Computed values

compound & symmetry & method & remark & result \\
\hline
LaCuTe2 & P3m1 & DD-r2SCANH with spin-orbit coupling & - & calculated energy band gap 1.3 eV \\
beta-As2Te3 & - & phonons at Γ and the response to a field (r2SCAN+D4) & - & effective energy of the polar optical phonons 19 meV \\
Ga3Pd4Sm2 & C2/m, No. 12 & r2SCAN meta-GGA & - & volume 18 Å³ per atom \\
Ag3Te2 & P-42_1m, No. 113 & r2SCAN meta-GGA & - & modulus of rigidity 9 GPa; E-modulus 25 GPa \\
BeZnTe2 & P-4m2, No. 115 & r2SCAN meta-GGA & - & mass density 5.35 g/cm^3; formation energy with respect to competing phases 19 meV atom⁻¹; cohesive energy 2.95 eV/atom \\
AlMg(110) & P4/mmm, No. 123 & r2SCAN meta-GGA & - & E_vac − EF 3.9 eV \\
InCuLa2Se5 & Pnma, No. 62 & DD-RSH-CAM with spin-orbit coupling & - & calculated Eg^dir − Eg (DD-RSH-CAM) 0.00 eV \\
ZnMoO4 & P2/c & the Bethe-Salpeter equation (on r2SCAN's bands, from G0W0's gap) & - & calculated lowest dipole-allowed excitonic transition energy (using the G_0W_0 gap) 3.22 eV \\
Bi3Ba7O2(001) & I4/mmm, No. 139 & r2SCAN+rVV10 & - & surface energy per unit area 0.5 J m⁻² \\
CrV & Pm-3m, No. 221 & revTPSS & - & mass density 7.10 g/cm^3; D(EF) 0.88 per eV per atom \\
Ruddlesden–Popper V3Sr4O10 & - & r2SCAN+U & - & volume 12 Å³ per atom \\
Y2ReAl3 & P63/mmc & r2SCAN meta-GGA & - & modulus of rigidity 68 GPa; E-modulus 168 GPa \\
CdCuBaF7 & P2_1/c, No. 14 & r2SCAN+U & without scattering by spins & a-axis lattice thermal conductivity κ_lat at 300 K (r2SCAN+U, phonon BTE) 1.04 W m⁻¹ K⁻¹; lattice contribution to the thermal conductivity along b at 300 K (Peierls–Boltzmann equation, r2SCAN with a Hubbard U correction) 1.17 W m⁻¹ K⁻¹; phonon thermal conductivity in the c direction at 300 K from the BTE with r2SCAN+U force constants 1.07 W m⁻¹ K⁻¹; maximum directional κL at 300 K from the r2SCAN+U phonon Boltzmann transport equation 1.17 W m⁻¹ K⁻¹; κl,avg (300 K, isotopically pure, BTE, r²SCAN+U) 1.09 W m⁻¹ K⁻¹ \\
Ta2CoZn2O8 & C2/c, No. 15 & r2SCAN meta-GGA & - & net magnetization 0.0 Bohr magnetons per atom \\
InLa3Se6 & Cmc2_1, No. 36 & r2SCAN+rVV10 & - & calculated energy band gap 2.1 eV \\
GaInSe3 & P6_1, No. 169 & r2SCAN meta-GGA & - & lattice contribution to the thermal conductivity at 300 K, maximized over direction (Boltzmann equation, r2SCAN functional) 2.12 W m⁻¹ K⁻¹ \\